DFT results

* t-Hf0.5Zr0.5O2 (101) slab in vacuum (P42/nmc, 6 cation layers), indexed on a 3.6 × 3.6 × 5.2 Å cell, Hf and Zr in alternate planes, bare, doped with 1 La for Hf and 1 F for O per 45 Å² cell, dopants in the outermost cation layer: one-shot HSE06 on r²SCAN+rVV10 orbitals and geometries (remark: the same calculation in r2SCAN+rVV10 missed its lab check; the doped film is only metastable; the doped film is only metastable with the dopants in the middle) dopant segregation energy (mid-film reference, negative when segregation is favored) -2.061 eV per La
* a free-standing (101) film of 6 cation layers cut from anatase (I41/amd) TiO2, 2×1 cell, bare, doped with 1 La for Ti and 1 F for O per 39 Å² cell, dopants in the second cation layer: LDA on r²SCAN+rVV10 geometries (remark: the same calculation in r2SCAN+rVV10 missed its lab check) dopant segregation energy (mid-film reference, negative when segregation is favored) -0.160 eV per La
* a free-standing (001) film of 6 cation layers cut from polar orthorhombic (Pca21) ZrO2, polar axis c, 1×2 cell, with 2 × (OH⁻ added on the positive face and H⁺ added on the negative face), doped with 1 La for Zr and 1 F for O per 53 Å² cell, dopants in the outermost cation layer at the polarization's negative face: PBEsol on r²SCAN+rVV10 geometries (remark: the same calculation in r2SCAN+rVV10 missed its lab check; includes a rearrangement of a face with the dopants in the middle) dopant segregation energy (mid-film reference, negative when segregation is favored) -1.451 eV per La